Calculated properties

crystal  symmetry  system  method  remark  result
ordered Al0.75In0.25N  P63mc  +1% biaxial strain in the (0001) plane  PBEsol  -  elastic strain energy 2.610 meV atom⁻¹; average in-plane stress (tensile positive) 3.694 GPa
cubic diamond (carbon)  -  -1.5% uniaxial strain along [110], other dimensions held  GFN1-xTB (tight binding)  -  elastic strain energy 5.069 meV atom⁻¹; uniaxial tensile stress (negative in compression) -19.72 GPa
HfZrN2F2  P-4m2  +2% uniaxial strain along [110]  PET-MAD-S 1.6 (machine-learned potential)  -  elastic strain energy 5.731 meV atom⁻¹; uniaxial tensile stress (negative in compression) 8.029 GPa
magnesium arsenide  Pn-3m  +0.8% biaxial strain in the (001) plane  r²SCAN  -  elastic strain energy 1.064 meV atom⁻¹; average in-plane stress (tensile positive) 0.900 GPa
SnPbGe2  Pmm2  -2.4% biaxial strain in the (100) plane  r²SCAN  doubtful  elastic strain energy 9.510 meV atom⁻¹
SnSi5C6  P3m1  +4.5% uniaxial strain along [0001], other dimensions held  GFN1-xTB (tight binding)  -  elastic strain energy 28.97 meV atom⁻¹; uniaxial tensile stress (negative in compression) 17.07 GPa
TiNbO4  Pmma  -1.5% uniaxial strain along [010]  PBEsol  -  elastic strain energy 0.656 meV atom⁻¹; uniaxial tensile stress (negative in compression) -0.783 GPa
BiNbTe4  Imma  +1% biaxial strain in the (010) plane, other dimensions held  r²SCAN  -  elastic strain energy 1.168 meV atom⁻¹; average in-plane stress (tensile positive) 0.600 GPa
wurtzite gallium(III) nitride  -  +2.4% biaxial strain in the (11-20) plane  PBE  -  elastic strain energy 14.67 meV atom⁻¹; average in-plane stress (tensile positive) 8.258 GPa
rutile-type silicon dioxide  -  +1.5% uniaxial strain along [100]  PET-OMat-S (machine-learned potential)  -  elastic strain energy 1.821 meV atom⁻¹; uniaxial tensile stress (negative in compression) 4.991 GPa
Cu3Al5  Pm  +2% uniaxial strain along [100]  MACE-MPA-0 (machine-learned potential)  -  elastic strain energy 1.364 meV atom⁻¹; uniaxial tensile stress (negative in compression) 1.489 GPa
2H-aluminum nitride  -  +3.6% shear strain between [0001] and [1-100]  MEAM (force field)  -  elastic strain energy 2.882 meV atom⁻¹; τ 2.435 GPa
ordered MgSn0.5Ge0.5O3  R3  +2.25% shear strain between [0001] and [11-20]  RPBE+D3  doubtful: it includes the strain energy of another functional's geometry  elastic strain energy 1.218 meV atom⁻¹
Sr4In2PN  Amm2  +2% uniaxial strain along [100], other dimensions held  PBE  -  elastic strain energy 2.341 meV atom⁻¹; uniaxial tensile stress (negative in compression) 1.211 GPa
GaAlSbBi  P3m1  +1.5% biaxial strain in the (0001) plane, other dimensions held  PET-OMat-S (machine-learned potential)  -  elastic strain energy 4.320 meV atom⁻¹; average in-plane stress (tensile positive) 1.388 GPa
LaYAl2O6  R32  +1.2% biaxial strain in the (0001) plane  PET-OMAD-S (machine-learned potential)  -  elastic strain energy 4.241 meV atom⁻¹; average in-plane stress (tensile positive) 5.273 GPa
lonsdaleite silicon  -  +1% biaxial strain in the (10-10) plane, other dimensions held  LAK  -  elastic strain energy 3.084 meV atom⁻¹; average in-plane stress (tensile positive) 2.413 GPa
wurtzite copper iodide  P63mc  +3% uniaxial strain along [0001], other dimensions held  PBE  -  elastic strain energy 5.200 meV atom⁻¹; uniaxial tensile stress (negative in compression) 2.035 GPa
Ga5AlP6  Cm  +3% biaxial strain in the (001) plane  MACE-MPA-0 (machine-learned potential)  -  elastic strain energy 16.22 meV atom⁻¹; average in-plane stress (tensile positive) 4.019 GPa
MnFe4Pt2Ni3  Pm  -1% uniaxial strain along [010]  MACE-MPA-0 (machine-learned potential)  -  elastic strain energy 0.884 meV atom⁻¹; uniaxial tensile stress (negative in compression) -2.259 GPa
La2YLuO6  Pm  +1.6% biaxial strain in the (100) plane  PBE  -  elastic strain energy 5.129 meV atom⁻¹; average in-plane stress (tensile positive) 3.322 GPa
FePtNi6  P4/mmm  +4.5% biaxial strain in the (001) plane  EAM (force field)  -  elastic strain energy 13.75 meV atom⁻¹; average in-plane stress (tensile positive) 3.154 GPa
pyrolusite (manganese dioxide)  -  -1.5% biaxial strain in the (100) plane  MACE-MPA-0 (machine-learned potential)  -  elastic strain energy 3.183 meV atom⁻¹; average in-plane stress (tensile positive) -3.393 GPa
cadmium sulphide  P63mc  -0.75% uniaxial strain along [0001]  PBEsol  -  elastic strain energy 0.356 meV atom⁻¹; uniaxial tensile stress (negative in compression) -0.512 GPa
brookite titania  -  -1.5% biaxial strain in the (001) plane  PBE  -  elastic strain energy 5.010 meV atom⁻¹; average in-plane stress (tensile positive) -4.643 GPa
beta-Si3N4  P63/m  +1.5% uniaxial strain along [0001], other dimensions held  PET-OMat-S (machine-learned potential)  -  elastic strain energy 3.716 meV atom⁻¹; uniaxial tensile stress (negative in compression) 7.321 GPa
CrNiAs  P-62m  +2.25% shear strain between [11-20] and [1-100]  CHGNet 0.3.0 (machine-learned potential)  -  elastic strain energy 0.443 meV atom⁻¹; τ 0.501 GPa
Ce2ZrO6  Immm  +1.5% biaxial strain in the (100) plane  PBE  -  elastic strain energy 4.904 meV atom⁻¹; average in-plane stress (tensile positive) 4.307 GPa
CdZn6O7  Imm2  +2.4% biaxial strain in the (010) plane  MACE-MPA-0 (machine-learned potential)  -  elastic strain energy 8.601 meV atom⁻¹; average in-plane stress (tensile positive) 4.424 GPa
InGaAl2Se6  R3  -1.2% biaxial strain in the (0001) plane  optB88-vdW  -  elastic strain energy 2.900 meV atom⁻¹; average in-plane stress (tensile positive) -1.728 GPa
Ba2ZrTiO6  P4/mmm  +1% uniaxial strain along [001]  r²SCAN  -  elastic strain energy 0.968 meV atom⁻¹; uniaxial tensile stress (negative in compression) 2.576 GPa
AgLi3H8N4  I-4  -1.5% biaxial strain in the (001) plane  PBEsol  -  elastic strain energy 0.957 meV atom⁻¹; average in-plane stress (tensile positive) -0.892 GPa